r²SCAN gives Cu<sub>3</sub>VTe<sub>2</sub>Se<sub>2</sub> (Cmm2) a net spin moment of 0.0 Bohr magnetons per atom.

the study of a defect in HSE06 (with r2SCAN+rVV10's lattice and size correction) gives Cr at the Cd position (Cr<sub>Cd</sub>) in Mg<sub>2</sub>CdSe<sub>3</sub> (Cc) an E<sub>C</sub> − E<sub>D</sub> (HSE06) of 2.17 eV, an E<sub>A</sub> − E<sub>VBM</sub> of the defect (HSE06) of 2.64 eV and a deepest defect level from the nearest band edge (HSE06) of 0.72 eV.

r2SCAN+rVV10 gives BaLa2MgO5 (I4/mcm) a net spin moment of 0.0 Bohr magnetons per atom.

r²SCAN gives Y<sub>4</sub>GeS<sub>3</sub>(01-18) (R-3m) a vacuum work function of 2.8 eV.

r²SCAN predicts that GaGeO3 (P-31m) has a hole effective mass in the heaviest direction of 1.94 mₑ, an energy separation between the highest and second-highest valence bands at the VBM k-point of 0.99 eV, a closest approach in energy of the top valence band to the next lower band around the VBM of 0.87 eV and an energy separation between the VBM and the opposite-spin valence band edge of 0.00 eV.

HSE06, as a correction to r2SCAN+rVV10 gives CuIrF<sub>6</sub>(01-12) (R-3) a HSE06-calculated ionization energy (IE) of 8.55 eV and an EA (HSE06, most stable surface) of 6.54 eV.

r2SCAN+rVV10 gives K<sub>2</sub>Te<sub>3</sub> (Cmc2<sub>1</sub>) a net spin moment of 0.0 Bohr magnetons per atom.

r²SCAN gives FeGaO<sub>4</sub>(10-2) (P2<sub>1</sub>/c) a specific surface energy of 1.2 J m-2.